Computed values

We ran HSE06 + one-dimensional multiphonon theory on As_{O} in monoclinic HfO2 (3-fold Hf-coordinated O site, mean distance 2.08 Å, total magnetic moment 0 μB for q = +1 and 1 μB for q = 0) (remark: it has rearranged away from the named sites; one charge is never the lowest (negative U); from an extrapolated curve; near or past the s-wave limit, so it only shows fast capture; depends on where the coupling is taken; such values missed their lab check badly, and real capture can be far faster) and found that its direct multiphonon capture cross-section at 300 K (electron capture at charge +1) is 6.5e-14 cm², its direct multiphonon capture cross-section at 150 K (electron capture at charge +1) is 1.1e-13 cm², its direct multiphonon capture cross-section at 450 K (electron capture at charge +1) is 4.8e-14 cm², its direct multiphonon capture coefficient at 300 K (electron capture at charge +1) is 6.1e-07 cm³/s and its activation energy of the capture cross-section near 300 K (electron capture at charge +1) is -0.02 eV.
We ran TASK on oxygen vacancy with incorporated nitrogen near the interface between amorphous HfO2 and the amorphous In2O3 beneath it (0.0 Å deep in a-HfO2, measured from interface 1) (remark: one site in one model; shallow levels aren't counted; includes a wider rearrangement of the stack) and found that its stable charge with the Fermi level at the VBM of amorphous In2O3 is 4 e and its stable charge with the Fermi level at the CBM of amorphous In2O3 is -1 e.
When an O atom (of a hydroxyl; neighbours Zn at 1.98 Å (which has 4 O), Zn at 2.09 Å (4 O), Zn at 2.13 Å (5 O); H at 1.026 Å; 1.03 Å from the defect) at interstitial H (charge +1; as a hydroxyl; nearest metals Zn at 2.3 Å, Zn at 2.3 Å, Zn at 2.5 Å, Zn at 2.5 Å and In at 2.6 Å) in a-In-Zn-O (cation ratio In:Zn = 1:3) (broadened by 1 eV, energy scale aligned to the experimental peak of ZnO) is calculated with LAK with a full core hole on r2SCAN geometries (remark: such values missed their lab check; a learned potential made the glass), the onset of the O K-edge absorption (where the cross-section reaches 0.25 Mb) is 533.55 eV, the centroid of the O K-edge absorption (over 528 to 548 eV) is 539.38 eV and the peak energy of the O K-edge absorption (the only peak) is 539.6 eV.
When Be on Si's site in beta-Si3N4 in P63/m (charge -2, no free-carrier scattering, 1e20 defects/cm³, averaged over directions) is calculated with PBEsol (partly with r2SCAN force constants) + T-matrix and Boltzmann transport (remark: the same calculation in r2SCAN missed its lab check on dopants that give free carriers; the change in the bonds probably reaches beyond the atoms calculated; this method makes the pure crystal's conductivity far too high), the lattice thermal conductivity at 300 K (with only the defect's mass change) is 145 W/(m K).
We ran r2SCAN meta-GGA on interstitial N at the coincidence interface of tetragonal MoSi2(110) with Ti(0001) (1 solute per 0.71 nm², 4:9 surface unit cell match, twist angle 0.1°, Ti strain 2.8% and 2.5%) (remark: this method missed its lab check; an idealized interface, with no sites tried inside the Ti; the conductor would break within itself first) and found that its Rice-Wang change in the work of separation per solute atom (negative if embrittling) (solute on the MoSi2 fracture surface) is 1.08 eV and its change in the work of separation per area (solute on the MoSi2 fracture surface) is 0.24 J/m².
When (cyclopentadienyl)tris(dimethylamido)hafnium adsorbed on a full inhibitor layer of trimethoxy(phenyl)silane (bound by SiPh(OMe)3 + H* → SiC8H11O2* + CH4O; 2.1 per nm²), less one molecule per cell, on a-SiO2 with a surface OH coverage of 4.1 per nm² (1.45 nm² periodic slab model) is calculated with r2SCAN+rVV10 (remark: not checked against measurements; one patch of a glass that a learned potential made; the reference layer relaxed to a lower form; the slab has a lower form), the molecular adsorption energy (negative if bound) is -1.09 eV.
When an extra Mo atom in silicon-rich hydrogenated amorphous silicon nitride (SiN:H) with 13% H (charge +3, Fermi level at mid-gap, mean over cells' lowest sites) is calculated with HSE06 on r2SCAN geometries (remark: not checked against measurements; the glass is a bond-switching model; charge or spin leaves the guest in some cells), the solution energy (against a free Mo atom) is 0.00 eV.
We ran ωB97M-V/C-PCM//B3LYP-D4 on the aqueous reaction Si(OH)2NH(SiH2NH)3 (ring cluster model of silicon nitride) + HF with Si–N cleavage at Si(OH)2-NH (explicit solvation by 3 further H2O, 1 mol dm⁻³ etchant, by an associative mechanism) (remark: this method missed its lab check; the change with temperature is unreliable; ωB97M-V's Si-N barriers are far below those from measured etch rates) and found that its log10 of the Eyring rate per bond in s⁻¹ (80 °C, 1 mol/L of etchant) is 3.7.
We ran rev-vdW-DF2//r2SCAN+rVV10 on tetrakis(dimethylamido)hafnium adsorbed on a full inhibitor layer of acetylacetone (enol) (bound by Hacac + OH* → C5H7O2* + H2O; 3.6 per nm²), less one molecule per cell, on a-Al2O3 with a surface OH coverage of 7.2 per nm² (1.11 nm² periodic slab model) (remark: not checked against measurements; one patch of a glass that a learned potential made; the slab has a lower form) and found that its molecular adsorption energy (negative if bound) is -0.61 eV.
We ran LAK on r2SCAN geometries on a Ga atom (bonded to 4 O; 3.64 Å from the defect) at interstitial H (charge +1; as a hydroxyl; nearest metals In at 2.5 Å, In at 2.7 Å, Zn at 2.7 Å, In at 2.9 Å and In at 3.1 Å) in amorphous indium gallium zinc oxide with an atomic ratio of In:Ga:Zn = 10:1:1 (remark: such values missed their lab check; a learned potential made the glass; the sign means little, as η is near 1) and found that its quadrupole coupling C_Q of ⁷¹Ga is -14.0 MHz.
We ran r2SCAN meta-GGA on ZB AlN containing 33.3% calcium and 16.7% tantalum (cation basis) (zero external stress, random alloy modelled by one Al24Ca16Ta8N48 SQS) (remark: not checked against measurements) and found that its energy relative to the wurtzite phase is 67.9 meV per formula unit.
When an O atom (bonded to 2 Ga and 1 Zn; 3.79 Å from the defect) at interstitial H (charge +1; as a hydroxyl; nearest metals Ga at 2.4 Å, Zn at 2.5 Å, Zn at 2.8 Å, Zn at 2.9 Å and Zn at 2.9 Å) in amorphous indium gallium zinc oxide with an atomic ratio of In:Ga:Zn = 1:3:2 is calculated with HSE06 on r2SCAN geometries (remark: such values missed their lab check; a learned potential made the glass), the quadrupole coupling C_Q of ¹⁷O is 5.63 MHz.
We ran r2SCAN meta-GGA on a Zn atom (bonded to 5 O; 3.17 Å from the defect) at an O vacancy (charge +2; the missing O was bonded to 2 In, 1 Ga and 1 Zn; nearest metals Zn at 2.0 Å, In at 2.4 Å, Ga at 2.6 Å, In at 2.8 Å and Zn at 3.2 Å) in amorphous InGaZnO4 quenched at 3 K/ps (remark: such values missed their lab check; a learned potential made the glass) and found that its quadrupole coupling C_Q of ⁶⁷Zn is -19.0 MHz and its field-gradient asymmetry η is 0.59.
We ran r2SCAN with HSE06 band edges on In_{Zr} in Hf1 O4 Zr1 in P2_1, monoclinic (ordered compound, μi set to the pure elements) (remark: not checked against measurements) and found that its formation energy with Fermi level in mid gap is 5.98 eV and its most stable charge with Fermi level in mid gap is -1 e.
When Ir_Ru at a basal <a>-type edge dislocation in Ru in P6_3/mmc, hexagonal (1/3⟨11-20⟩(0001) slip system, line direction ξ = ⟨1-100⟩, 1 defect per 9.3 Å of line length) is calculated with DFT (PBEsol), the distance from Ir to its nearest atom (at the core) is 2.58 Å, the Löwdin charge of Ir (at the core) is 0.21 e, the distance of its best site from the core's centre is 2.3 Å and the excess Voronoi volume of its best site in the clean core is 11.2 %.
We ran rev-vdW-DF2 on the reaction cyclo[CH(SiI)CHCHCHCH]* → cyclo[CH(Si)CHCHCHCH]* + I* on Si-terminated tetragonal MoSi2(112) (remark: this method missed its lab check; close to its periodic image, so may depend on the cell's size; the saddle is mainly another motion than the bond's breaking) and found that its activation barrier from the adsorbed reactant is 0.56 eV.
We ran RPBE//r2SCAN+rVV10 on the etch step *WO2 + *F → WO2F(g) (the W is an adatom, and takes F from the terrace) on (110) surface of tungsten carrying 0.9 F per nm² on the terrace (in-plane supercell area: 1.13 nm2) (remark: not checked against measurements; a higher saddle may lie on the way) and found that its activation barrier is 0.96 eV and its reverse barrier (from the adsorbed products) is 1.16 eV.
We ran r2SCAN+rVV10 on Sr2HfO4 (Ruddlesden-Popper) ((001) film coherently strained by 0% in plane, P42/ncm, undistorted RP cell frame with a ≤ b) (remark: not checked against measurements) and found that its lattice constant a is 4.103 Å, its lattice constant b is 4.103 Å, its lattice constant c is 12.545 Å, its volume per formula unit is 105.59 Å³ and its mean bond angle at the anions that join octahedra is 170.9 degrees.
We ran RPBE//rev-vdW-DF2 on the reaction Ti(NH2)(Cp)* + H* → Ti(NH2)* + CpH* on N/Ti-terminated TiN(100) (remark: this method puts whole depositions too far uphill) and found that its reaction energy (each species adsorbed separately) is 2.36 eV.
When gaseous SiEt(NMe2)3 (name: tris(dimethylamino)(ethyl)silane) is calculated with ωB97M-V//ωB97X-D3(BJ), the N 2p share of the orbital emptied by vertical ionization is 77 %, the H 1s share of the orbital emptied by vertical ionization is 18 % and the root-mean-square radius of the orbital emptied by vertical ionization is 2.2 Å.
We ran LAK on Y-for-Si substitution in the Mo(110)/a-SiO2/Mo(110) stack (excess O: 1.8 nm⁻²) (in the a-SiO2 dielectric, 3.9 Å from the terminating plane of the electrode at interface 1, first shell of 4 O, density per area 8.9×10¹³ cm⁻²) (remark: one site in one model; the defect moves or rebonds away from this site; includes a wider rearrangement of the stack; not checked against measurements) and found that its formation energy at the electrode's Fermi level (against hcp Y and Si) is -4.55 eV.
We ran LAK on B20 Na3 in Cmmm, orthorhombic (r²SCAN geometry, c < a < b setting) and found that its ballistic conductance per area (across the (001) plane) is 0.143 ×10¹⁵ S/m², its ballistic conductance per area (across the (100) plane) is 0.269 ×10¹⁵ S/m², its ballistic conductance per area (across the (010) plane) is 0.149 ×10¹⁵ S/m², its ballistic conductance per area (across the (110) plane) is 0.259 ×10¹⁵ S/m², its ballistic conductance per area (across the (101) plane) is 0.232 ×10¹⁵ S/m² and its ballistic conductance per area (across the (011) plane) is 0.150 ×10¹⁵ S/m².
When hydrogen-occupied oxygen vacancy (one H) in amorphous Ga2O3 is calculated with r2SCAN meta-GGA (remark: a learned potential made the glass; not checked against measurements), the standard deviation over sites of the lowest single-hop barrier (charge +1, from H on metal to a hydroxyl) is 0.34 eV and the standard deviation over sites of the lowest single-hop barrier (charge +1, H moves among the metals) is 0.58 eV.
When the gas-phase reaction Ir(MeCp)(C2H4)2 + NH3 → Ir(NH2)(C2H4)2 + MeCpH is calculated with transition-state theory on PBE0-D3(BJ) (remark: not checked against measurements; the saddle lies below the separated products; the barrier from the reactants' complex may be much higher), the log10 of the rate per molecule in s⁻¹ under 100 Pa of the co-reactant (200 °C) is -15.1, the log10 of the rate per molecule in s⁻¹ under 100 Pa of the co-reactant (300 °C) is -12.2 and the log10 of the rate per molecule in s⁻¹ under 100 Pa of the co-reactant (400 °C) is -10.1.